Relaxed structures from a DFT study of a Si vacancy near the interface of HfO2/SiO2 on Si0.75Ge0.25(001) strained to Si

They can include metastable forms and reference structures, such as a clean host or a free molecule. Learned potentials proposed many of the starting structures, and made any amorphous part.

A periodic cell (Ge44H8Hf66O260Si199, charge -1, net moment 1 μB), relaxed in HSE06:
577
Lattice="10.8885 10.8885 0 -10.8885 10.8885 0 1.0626 -0.3853 38.1647" pbc="T T T"
O 2.841 13.649 0.106
O -2.567 8.121 0.158
Si -1.427 9.273 0.241
Si -6.847 14.691 0.208
Si 4.04 14.75 0.249
O -2.553 18.99 0.158
Si -1.405 20.142 0.225
Si 1.623 1.682 0.292
Si 1.991 7.009 0.331
Si 4.065 9.353 0.31
Si -6.877 9.455 0.289
Si 1.593 12.631 0.349
Si 1.993 17.976 0.303
Si -3.701 7.002 0.441
Si -3.677 17.852 0.421
Si -1.709 3.559 0.539
Si -3.414 12.709 0.478
Si 7.517 12.69 0.525
Si -1.755 14.456 0.489
Si 0.243 8.125 1.521
Si 0.265 19.054 1.532
Ge -5.34 8.24 1.629
Ge 2.825 10.93 1.553
Ge -7.868 11.133 1.634
Si -5.303 13.509 1.598
Si 5.68 13.663 1.63
Si 3.061 16.411 1.647
Ge -2.585 5.385 1.747
Si 3.088 5.433 1.653
Ge 5.597 8.162 1.656
Si 8.512 10.921 1.657
Si -2.433 10.956 1.654
Ge 0.12 2.692 1.773
Ge 0.05 13.643 1.775
Ge -2.618 16.239 1.761
Si -9.295 9.606 2.923
Si 4.297 12.251 2.94
Ge 1.744 3.985 3.046
Si -1.073 6.77 2.973
Si 1.514 9.512 2.983
Ge 7.017 9.601 2.989
Ge -4.076 9.805 2.998
Ge 1.545 15.107 2.998
Si -1.083 17.667 2.951
Si -6.557 6.831 3.112
Si 4.335 6.767 3.111
Si -4.057 14.892 3.095
Si -1.107 1.269 3.186
Si -3.973 4.094 3.151
Si -1.15 12.179 3.18
Ge -2.563 8.229 4.321
Ge 2.928 13.621 4.348
Si -2.536 2.7 4.421
Si 0.275 5.405 4.409
Si -7.987 8.239 4.362
Si 2.913 8.177 4.364
Si 5.607 10.921 4.382
Si -5.593 11.263 4.414
Ge -7.606 13.234 4.392
Si -2.581 13.599 4.426
Si 0.187 16.4 4.44
Ge -2.482 19.025 4.353
Si -5.248 5.485 4.511
Si -10.601 10.822 4.472
Si 0.244 10.842 4.467
Si -5.248 16.307 4.513
Si 1.566 6.818 5.733
Si 6.976 12.25 5.747
Si 1.564 17.757 5.736
Si -1.142 4.078 5.769
Si -3.858 6.849 5.813
Si -1.169 9.518 5.759
Si 4.278 9.532 5.763
Si -6.637 9.603 5.772
Si -9.267 12.21 5.824
Si -3.96 12.277 5.771
Si 1.58 12.252 5.793
Si -6.615 14.925 5.793
Si -1.175 14.98 5.767
Si 4.254 14.995 5.773
Si -3.856 17.686 5.808
Si -1.136 20.394 5.763
Si 0.228 2.719 7.145
Ge 2.902 5.443 7.14
Si -2.479 5.474 7.146
Ge 0.169 8.128 7.14
Si -5.243 8.223 7.144
Ge -2.558 10.887 7.121
Ge 8.36 10.877 7.121
Si 0.196 13.619 7.145
Ge 5.608 13.604 7.133
Ge 2.895 16.373 7.143
Si 5.655 8.174 7.151
Si -7.957 10.895 7.235
Si 2.957 10.921 7.155
Ge -5.249 13.633 7.215
Si -2.485 16.353 7.177
Ge 0.181 19.03 7.176
Si -1.145 1.357 8.505
Ge -3.891 4.121 8.522
Si 1.538 4.093 8.545
Si -6.577 6.827 8.517
Si 4.315 6.794 8.52
Si 7.005 9.523 8.543
Ge 1.555 9.554 8.521
Si -1.166 12.255 8.505
Si 1.533 14.993 8.531
Si -1.171 6.791 8.585
Ge -9.343 9.539 8.59
Si -3.891 9.535 8.557
Si -6.6 12.254 8.601
Si 4.286 12.252 8.571
Ge -3.871 15.025 8.591
Si -1.168 17.68 8.596
Si 2.94 2.788 9.908
Si 0.201 5.439 9.94
Si -5.265 5.473 9.921
Si -2.535 8.179 9.929
Ge 2.958 8.158 9.93
Si 8.354 8.179 9.937
Si -5.203 10.91 9.943
Si 0.133 10.884 9.889
Si 5.686 10.906 9.917
Si 11.016 10.887 9.924
Ge 8.361 13.58 9.928
Si 2.937 13.677 9.882
Si 0.204 16.327 9.947
Si 5.621 5.477 9.959
Ge -7.925 8.15 9.969
Ge -2.518 13.576 9.965
Si 1.542 1.39 11.13
Si 1.543 12.276 11.109
Si -1.191 4.105 11.271
Si -3.913 6.826 11.266
Si 1.557 6.799 11.315
Si 6.976 6.836 11.284
Si -6.517 9.548 11.288
Si -1.201 9.54 11.337
Si 4.368 9.547 11.266
Si -1.178 14.994 11.29
Si 4.3 15 11.334
Si 1.557 17.677 11.333
Si 4.299 4.111 11.359
Si 9.679 9.539 11.354
Si -3.89 12.223 11.402
Si 6.998 12.224 11.378
Ge 0.162 2.654 12.542
Ge -7.939 10.985 12.501
Ge 2.947 10.982 12.484
Ge 0.176 13.535 12.543
Ge -2.567 5.469 12.671
Si 2.968 5.533 12.703
Ge -5.204 8.18 12.746
Si 0.199 8.174 12.666
Ge 5.678 8.193 12.747
Si 5.653 13.616 12.739
Ge -2.564 16.36 12.681
Si 2.976 16.41 12.703
Si 0.198 19.061 12.675
Si -2.553 10.854 12.798
Si 8.325 10.861 12.797
Si -5.235 13.616 12.761
Ge 1.556 4.071 13.88
Si -9.253 9.585 13.867
Si 1.636 9.586 13.859
Ge 1.566 14.951 13.885
Si 4.277 12.214 14.047
Si -1.159 6.843 14.056
Si -6.61 12.214 14.066
Si -1.121 12.197 14.059
Si 9.76 12.199 14.059
Si -3.911 14.99 14.15
Si 6.973 14.986 14.136
Si -1.157 17.731 14.068
Si -6.656 6.906 14.182
Si 4.23 6.912 14.182
Ge -3.856 9.511 14.345
Ge 7.027 9.521 14.348
Si 2.63 2.493 15.225
Si 0.007 5.205 15.214
Si 2.637 13.376 15.227
Si 0.014 16.09 15.216
Si 0.541 0.17 15.289
Si -2.195 2.964 15.304
Si -7.637 8.766 15.34
Si 3.25 8.771 15.338
Si 0.545 11.056 15.288
Si -2.188 13.85 15.307
Si -5.047 5.749 15.44
Si 5.839 5.755 15.444
Si -5.839 10.414 15.382
Si 5.044 10.422 15.379
Si -2.64 7.818 15.622
Si 8.246 7.823 15.625
O 1.554 1.373 15.73
O 1.566 12.251 15.733
O -1.096 4.099 15.778
O -1.085 14.982 15.781
O -3.823 6.732 15.888
O 7.059 6.743 15.891
H 0.759 5.816 16.329
H 0.772 16.697 16.33
O 3.056 3.285 16.577
O -2.728 13.086 16.649
O 8.149 13.093 16.647
O 3.065 14.163 16.58
O 0.301 10.239 16.695
O 0.302 21.13 16.698
O 2.475 8.651 16.814
H -5.6 10.837 16.792
H 5.273 10.86 16.786
O 2.477 19.537 16.817
O 5.125 5.389 16.865
O 5.131 16.268 16.862
O -1.988 8.058 17.117
O -1.991 18.951 17.121
Si 1.277 9.361 17.666
Si 1.278 20.249 17.667
Si 2.586 3.374 18.116
Si -3.029 13.598 18.15
Si 2.588 14.261 18.118
O -4.42 14.421 18.066
O 6.465 14.416 18.085
O 1.068 3.977 18.234
O -0.846 5.909 18.174
Si 7.858 13.597 18.153
O 1.068 14.864 18.23
O -0.845 16.798 18.171
Si 5.312 4.639 18.271
Si 5.311 15.528 18.274
Si -1.096 7.497 18.357
O 0.333 8.25 18.368
Si -1.096 18.386 18.357
O 0.333 19.139 18.368
O -1.666 3.467 18.633
O -1.666 14.358 18.633
O 3.823 4.21 18.781
Si -0.388 4.482 18.805
O -8.929 10.262 18.828
O 1.958 10.263 18.826
O -8.224 12.791 18.751
O 2.667 12.793 18.758
O 3.82 15.104 18.782
Si -0.387 15.371 18.803
O -3.415 12.377 19.111
O 7.481 12.369 19.108
O -4.953 5.569 19.447
O 5.939 5.563 19.447
Si -8.836 11.637 19.677
Si 2.052 11.636 19.68
O -1.868 7.748 19.79
O -1.868 18.634 19.791
O 0.547 1.25 20.047
O 0.547 12.138 20.049
O -4.233 10.072 20.132
O 6.656 10.07 20.134
O -0.177 4.705 20.379
Si -3.366 11.432 20.405
Si 7.524 11.429 20.406
O -0.176 15.594 20.377
O -1.776 11.135 20.62
O 9.113 11.131 20.622
Si -4.517 5.184 20.961
O -7.976 11.46 21.027
O 2.911 11.456 21.03
Si -4.516 16.071 20.962
Si -0.509 1.02 21.219
O -3.078 4.529 21.244
Si -0.51 11.909 21.22
O -3.076 15.417 21.247
Si -1.698 7.981 21.386
Si -1.697 18.87 21.386
Hf -4.9 8.791 21.454
Hf 5.989 8.791 21.457
O -5.623 15.05 21.595
O 5.265 15.051 21.595
O -4.523 6.655 21.664
O 6.367 6.655 21.662
O 3.236 5.76 21.832
O -0.54 8.939 21.784
O -3.836 12.099 21.789
O 7.053 12.098 21.79
O 3.235 16.648 21.832
O -0.539 19.828 21.783
Hf -1.188 4.455 21.987
O -6.744 8.226 22.039
O 4.144 8.227 22.038
Hf -1.185 15.344 21.986
O -0.865 2.404 22.06
O -0.864 13.294 22.061
O -1.582 6.566 22.228
O -3.046 8.551 22.198
O 7.843 8.551 22.199
O -1.58 17.455 22.229
O 2.842 3.147 22.331
O 1.55 7.706 22.315
O 2.844 14.035 22.332
O 1.549 18.594 22.315
Si 3.875 4.37 22.355
Si 3.875 15.258 22.355
O 0.151 0.274 22.499
Si 3.009 7.19 22.534
O 0.147 11.162 22.5
Si 3.009 18.078 22.534
O -5.479 10.252 22.736
O 5.408 10.254 22.738
Hf -7.764 11.923 22.935
Hf 3.127 11.922 22.937
O 0.377 4.801 23.31
Hf 0.692 9.234 23.296
O 0.379 15.689 23.311
Hf 0.692 20.123 23.296
O -8.3 9.956 23.445
O 2.589 9.957 23.448
Hf -3.321 6.63 23.486
Hf -3.32 17.519 23.485
Hf -4.319 11.734 23.68
Hf 6.57 11.735 23.682
O -6.008 12.82 23.73
O 4.882 12.822 23.734
O 1.576 1.819 23.882
O 1.577 12.706 23.882
O 3.83 4.6 24.009
O -4.428 5.005 23.986
O 3.83 15.49 24.009
O -4.428 15.896 23.985
Hf -0.461 1.542 24.113
O -2.045 4.862 24.107
Hf -0.46 12.429 24.116
O -2.043 15.75 24.106
O 3.343 7.211 24.205
O -5.017 7.605 24.208
O 5.872 7.606 24.205
O -2.491 12.867 24.161
O 8.396 12.869 24.161
O 3.342 18.101 24.206
Hf 1.833 3.829 24.337
Hf -6.452 9.193 24.288
Hf 4.438 9.193 24.29
Hf 1.835 14.716 24.339
O 0.565 7.826 24.825
O 0.565 18.715 24.824
Hf -0.473 6.03 24.89
O -2.17 7.436 24.942
O -0.254 10.608 24.898
O 10.632 10.61 24.896
Hf -0.473 16.919 24.89
O -2.17 18.325 24.942
O -4.676 10.153 25.053
O 6.214 10.154 25.054
Hf 5.032 5.916 25.15
O -7.185 11.217 25.227
O 3.706 11.216 25.23
Hf -3.401 14.493 25.173
Hf 7.489 14.493 25.177
Hf 5.033 16.803 25.152
O 0.107 3.062 25.419
O 0.11 13.949 25.421
O 1.367 5.482 25.615
O 1.368 16.371 25.615
O -4.324 12.564 25.681
O 6.566 12.563 25.686
Hf -6.361 13.073 25.863
Hf 4.529 13.071 25.87
O 2.705 3.004 26.05
O 2.707 13.892 26.052
O -5.313 14.893 26.087
O 5.575 14.892 26.091
Hf 2.149 7.311 26.174
O -7.188 8.773 26.188
O 3.702 8.77 26.188
Hf 2.148 18.202 26.173
O -4.198 6.262 26.488
O 6.689 6.268 26.487
O 3.746 6.022 26.669
O -2.286 9.763 26.681
O 8.602 9.763 26.681
O 3.746 16.912 26.668
O -1.108 5.995 26.766
O -1.108 16.884 26.766
Hf -2.593 7.575 26.943
Hf 8.295 7.578 26.944
Hf -4.07 10.639 26.915
Hf 6.819 10.641 26.917
O 1.45 0.769 27.015
O 1.277 9.115 27.036
Hf -0.366 10.42 26.953
Hf 10.52 10.425 26.952
O 1.454 11.655 27.017
O 1.274 20.006 27.035
O -2.911 3.749 27.071
Hf -7.877 10.467 27.075
Hf 3.014 10.464 27.077
O -2.909 14.642 27.065
O -0.968 1.453 27.203
O -0.962 12.338 27.203
Hf 0.929 2.707 27.324
Hf 0.934 13.593 27.325
O -6.202 11.783 27.502
O 4.689 11.779 27.509
O -4.389 8.818 27.72
O 6.498 8.823 27.726
Hf -4.383 4.912 28.059
Hf -4.383 15.807 28.056
O 1.937 6.895 28.228
O -0.919 7.93 28.181
O 1.939 17.789 28.228
O -0.921 18.818 28.182
O -3.633 12.028 28.334
O 7.256 12.025 28.343
O -0.51 3.913 28.359
O -0.507 14.798 28.356
O 2.236 3.779 28.478
Hf -2.021 13.384 28.536
Hf 8.868 13.384 28.546
O 2.238 14.671 28.479
O -5.985 14.572 28.623
O 4.905 14.563 28.629
Hf 3.375 5.461 28.657
O -2.87 6.17 28.702
Hf 3.372 16.354 28.655
O -2.87 17.063 28.703
Hf -0.938 5.854 28.913
Hf -0.938 16.741 28.91
O -5.676 6.393 29.004
O 5.212 6.395 29.007
O -8.125 9.719 29.039
O 2.77 9.712 29.037
O -0.268 10.322 29.03
O 10.613 10.324 29.027
Hf 0.828 8.503 29.142
Hf 0.822 19.394 29.141
Hf -5.299 12.771 29.355
Hf 5.593 12.766 29.369
O 0.905 1.867 29.509
O 0.924 12.752 29.512
Hf -5.125 8.328 29.552
Hf 5.762 8.332 29.558
O -3.593 14.354 29.562
O 7.294 14.352 29.572
O -5.482 10.485 29.801
O 5.402 10.483 29.815
O -7.166 12.399 30.041
O 3.727 12.392 30.058
O 0.171 6.932 30.273
O 0.173 17.814 30.268
Hf 2.341 2.964 30.363
O -1.619 12.757 30.419
O 9.26 12.757 30.431
Hf 2.356 13.856 30.364
O 2.883 5.098 30.535
O -3.514 8.194 30.531
O 7.372 8.216 30.54
O 2.895 15.986 30.536
Hf -7.273 10.371 30.682
Hf 3.606 10.362 30.69
Hf 0.005 11.369 30.74
Hf 10.882 11.367 30.743
O -1.352 4.649 30.908
O -1.348 15.533 30.907
O 0.901 9.351 31.046
O 0.876 20.237 31.045
O -6.475 8.485 31.055
O 4.408 8.479 31.061
O -5.041 13.381 31.387
O 5.849 13.384 31.407
Hf -2.965 14.126 31.556
Hf 7.923 14.127 31.57
O 1.937 0.84 31.734
O 1.05 3.68 31.825
O 1.944 11.727 31.761
O 1.06 14.568 31.817
Si -0.315 4.496 32.127
Si -3.178 8.397 32.096
Si 7.708 8.399 32.108
Si -0.309 15.375 32.124
O 3.5 3.377 32.215
O 3.506 14.268 32.225
O -3.822 15.807 32.236
O -3.82 4.919 32.255
Hf 0.271 7.865 32.319
Hf 0.266 18.745 32.313
O 2.395 7.207 32.426
O -1.717 7.841 32.355
O -1.012 10.975 32.423
O 9.872 10.982 32.436
O 2.394 18.094 32.415
O -1.723 18.718 32.355
O -3.425 9.945 32.456
O 7.466 9.941 32.495
Hf 2.511 5.179 32.625
Hf 2.514 16.069 32.624
Si -6.067 13.473 32.657
Si 4.826 13.481 32.679
O 0.348 5.809 32.773
O -7.699 9.831 32.847
O -3.079 12.581 32.768
O 7.808 12.585 32.79
O 0.351 16.69 32.773
O -4.381 7.586 32.917
O 6.5 7.58 32.917
O 3.209 9.832 32.864
O -6.647 11.984 32.989
O 4.248 11.997 33.031
O 4.726 5.943 33.103
Hf -6.842 7.95 33.129
Hf 4.051 7.943 33.137
Si -2.482 11.124 33.07
Si 8.408 11.13 33.096
Si -8.162 11.356 33.131
O 4.729 16.84 33.105
O -1.139 3.596 33.232
Si 2.74 11.355 33.153
O -1.122 14.464 33.225
Si -4.512 5.939 33.263
Si 6.374 5.929 33.252
O -5.455 14.173 33.989
O 5.424 14.187 34.018
O 0.285 8.71 34.109
O 0.283 19.596 34.098
O 1.888 0.792 34.426
O 1.917 11.664 34.466
O 2.433 5.202 34.579
O 2.443 16.083 34.579
O -3.711 5.846 34.677
O -2.626 10.935 34.686
O 8.263 10.953 34.717
O -3.707 16.718 34.661
Si -0.916 3.435 34.897
Si -0.914 14.303 34.89
O 3.418 7.597 34.988
O 3.408 18.492 34.972
O 0.612 2.892 35.212
O 0.614 13.756 35.228
O 3.48 2.506 35.433
O -1.277 4.905 35.447
O -1.634 7.457 35.42
O -2.106 13.366 35.397
O 8.785 13.385 35.417
O -1.27 15.778 35.427
O -1.635 18.333 35.4
Si -0.141 8.133 35.55
O 3.482 13.406 35.49
Si -5.783 13.646 35.519
Si 5.106 13.665 35.549
Si -0.143 19.01 35.534
Si 1.942 1.949 35.576
Si -2.416 6.059 35.649
Si 2.436 6.44 35.617
O -4.701 12.414 35.63
Si 1.95 12.832 35.602
Si -2.41 16.931 35.628
Si 2.437 17.33 35.607
Si -3.089 12.101 35.703
Si 7.807 12.123 35.733
O 6.194 12.442 35.671
O 0.934 6.978 35.887
O 0.927 17.85 35.866
O -0.086 9.195 36.804
O -5.433 14.629 36.764
O 5.433 14.652 36.802
O -0.088 20.069 36.787
O 1.836 1.239 37.013
O 2.828 5.85 37.078
O -3.038 5.998 37.143
O 1.866 12.135 37.056
O 2.838 16.765 37.075
O -3.025 16.868 37.122
H -5.13 9.579 37.233
O -2.756 11.643 37.198
O 8.127 11.674 37.236
H 5.76 9.529 37.251
H -0.183 14.537 37.35
H -0.182 3.598 37.369
O -6.901 7.941 37.971
O 4.025 7.852 38.027
O 3.815 2.442 38.151
